Calculations on GaNi₂Y₂ (Immm) with PBEsol+U yield a near-Fermi-level density of states (DOS, window half-width ≈ 0.2 eV) of 0.713 states/eV per atom.
Calculations on Nb2RuCu (Fm-3m) with GGA-PBEsol yield a near-Fermi-level density of states (DOS, window half-width ≈ 0.2 eV) of 1.256 states/eV per atom, a mean Fermi velocity ⟨vF⟩ of 2.553 10⁵ m/s, a Drude ħω_p (rms average over x, y and z) of 4.943 eV and a direction-averaged ρλ of 7.091 10⁻¹⁶ Ω m².
Calculations on AsBInP (Pmm2) with DFT-LDA yield a near-Fermi-level density of states (DOS, window half-width ≈ 0.2 eV) of 0.099 states/eV per atom, a GH of 43.66 GPa, an isotropic Young's modulus in the Voigt–Reuss–Hill (VRH) scheme of 113.8 GPa, a Poisson's ratio (Voigt–Reuss–Hill average) of 0.303, an estimated Vickers hardness (empirical correlation) of 6.593 GPa and an aggregate compressional wave velocity VP of 5.411 km/s.
With rVV10, we obtain for TiNbSe4 (P2/m) (+1% biaxial strain in the (001) plane) a near-Fermi-level density of states (DOS, window half-width ≈ 0.2 eV) of 0.564 states/eV per atom, a strain energy Es of 1.829 meV/atom and a direction-averaged in-plane stress σip (positive for tension) of 1.236 GPa.
Calculations on 1T-TiTe2 (P-3m1) (+1.5% shear strain between [1-100] and [11-20]) with LDA+SOC yield a near-Fermi-level density of states (DOS, window half-width ≈ 0.2 eV) of 0.531 states/eV per atom and a mean Fermi velocity ⟨vF⟩ of 3.791 10⁵ m/s.
Calculations on Au₂GeSiSr₂ (P4mm) with OFR2 yield a near-Fermi-level density of states (DOS, window half-width ≈ 0.2 eV) of 0.570 states/eV per atom.
With r2SCAN meta-GGA, we obtain for Al₃Bi₄Ga₂P (R3m) a near-Fermi-level density of states (DOS, window half-width ≈ 0.2 eV) of 0.035 states/eV per atom.
Calculations on Fe2Rh (Fd-3m) with DFT-LDA yield a near-Fermi-level density of states (DOS, window half-width ≈ 0.2 eV) of 1.527 states/eV per atom, a spin polarization near the Fermi level of 51.92 % and a highest spin magnetic moment among all atomic sites of 1.771 Bohr magnetons.
With HSE06 hybrid DFT, we obtain for MgTa₃ (P4/mmm) (in the Ta₃In lattice) a near-Fermi-level density of states (DOS, window half-width ≈ 0.2 eV) of 0.668 states/eV per atom and a mean Fermi velocity ⟨vF⟩ of 4.123 10⁵ m/s.
With GGA-PBEsol, we obtain for VIr2Zn (P4/mmm) (-1% biaxial strain in the (001) plane) a near-Fermi-level density of states (DOS, window half-width ≈ 0.2 eV) of 0.763 states/eV per atom, a mean Fermi velocity ⟨vF⟩ of 4.998 10⁵ m/s, a strain energy Es of 2.119 meV/atom and a direction-averaged in-plane stress σip (positive for tension) of -2.660 GPa.
Calculations on Ag₂AlBa (R3̄m) with AM05 yield a near-Fermi-level density of states (DOS, window half-width ≈ 0.2 eV) of 0.562 states/eV per atom and a mean Fermi velocity ⟨vF⟩ of 5.663 10⁵ m/s.
With HSE06 hybrid DFT, we obtain for InV₂W (P4/mmm) (in the Ti₂WIn lattice) a near-Fermi-level density of states (DOS, window half-width ≈ 0.2 eV) of 0.761 states/eV per atom, a spin polarization near the Fermi level of 42.68 % and a highest spin magnetic moment among all atomic sites of 1.953 Bohr magnetons.
Calculations on AgAlHfPd (F4̄3m) (10 GPa) with HSE06 hybrid DFT yield a near-Fermi-level density of states (DOS, window half-width ≈ 0.2 eV) of 0.273 states/eV per atom and a mean Fermi velocity ⟨vF⟩ of 6.578 10⁵ m/s.
Calculations on ScZrNi2 (P4/mmm) (on the lattice of ScZrRu2) with GGA-PBEsol yield a near-Fermi-level density of states (DOS, window half-width ≈ 0.2 eV) of 0.983 states/eV per atom, a mean Fermi velocity ⟨vF⟩ of 3.766 10⁵ m/s, a Drude ħω_p (rms average over x, y and z) of 5.253 eV, a bare in-plane plasma frequency ωp,ab of 5.329 eV, an intraband plasma frequency ωp (E ∥ c) of 5.097 eV and a direction-averaged ρλ of 7.809 10⁻¹⁶ Ω m².
With HSEsol, we obtain for ZrIr2Zn (Fm-3m) a near-Fermi-level density of states (DOS, window half-width ≈ 0.2 eV) of 0.054 states/eV per atom.
Calculations on CaLaPd2As2 (P-3m1) with GGA-PBEsol (remark: doubtful: the average over energy may be far from the value at the Fermi level itself, and can even change the other way) yield a near-Fermi-level density of states (DOS, window half-width ≈ 0.2 eV) of 0.321 states/eV per atom.